DFT results

orthorhombic LuAlGeO₅ (space group Amm2), under 6 GPa by AM05 => calculated E_gap 2.44 eV
orthorhombic Ge₃SiO₈ (space group Cmmm), under biaxial strain of +1% in the (001) plane by r²SCAN => calculated E_g (direct) 2.991 eV
cubic PtLiSi (space group F4̄3m), +3% biaxial strain in (001), no Poisson relaxation by GGA-PBEsol (remark: without LO-TO splitting) => highest optical phonon frequency at Γ 409 cm-1
Ca2Hg3Ge (space group R-3m) by GGA-PBE (remark: doubtful: the k-mesh, or the interpolation on it, may be too coarse) => DOS near E_F (about ±0.2 eV) 0.476 states/eV per atom
ErFe2Al10 (space group Cmcm) by GGA-PBE => average volume per atom 15.5 Å³ per atom
BN (space group P-6m2) by r2SCAN+rVV10 (remark: doubtful) => hole effective mass (harmonic mean over directions) 0.930 m₀
orthorhombic CaMnSbBr (space group Pmm2) by GGA-PBEsol (remark: not the ground state) => net spin moment 1.23 Bohr magnetons per atom
triclinic Ga₃Al₃AsP₅ (space group P1) by PBE+D3(BJ) => hole effective mass (harmonic mean over directions) 0.256 m₀